With ωB97X-D3(BJ), we obtain for the Sc(N(CH3)2)2(SiH3) + SiH3N(CH3)2 product channel of the gas-phase Sc(N(CH3)2)3 + Si2H6 reaction a d(Sc–Si) of the new bond in the first product of 2.76 angstrom, a Sc-Si Mayer BO (bond formed, product 1) of 0.84, a Hirshfeld charge q(Sc) in the first product of 0.63 e, a Si–N internuclear separation for the new bond in the second-listed product of 1.72 angstrom, a Mayer bond order of the second product's new silicon–nitrogen bond of 1.11 and a Hirshfeld charge on Si in the second product of 0.34 e.